First-principles data

Task: estimate the PBEsol on rescaled r2SCAN geometries result for an isolated [110] wire in vacuum, 1.28 nm in diameter, of wolfram (W) (space group Im3̄m) (periodic cell containing 36 atoms).
Answer: maximum atomic magnetic moment 0.05 μB, minimum local magnetic moment (negative if antiparallel to the largest) -0.01 μB and signed sum of atomic magnetic moments in the 36-atom cell 0.34 μB